Calculated properties

At the HSE06 hybrid DFT level, a single oxygen vacancy near the interface between (100)-oriented orthorhombic HfO$_{2}$ and the amorphous SiO$_{2}$ beneath it (distance from interface 2 into o-HfO$_{2}$: 0.3 Å, site bonded to 2 hafnium and 1 silicon atoms) (remark: one site in one model; a metastable level; the defect moves or rebonds away from this site; a nearby site is lower; a lower state of another sort isn't counted; not converged with the cell's size; this method missed its lab check; includes rebonding) shows a vertical +1→+2 CTL above the VBM of o-HfO$_{2}$ of 0.37 eV and a ΔQ (+2/+1) of 16.1 amu^½ Å.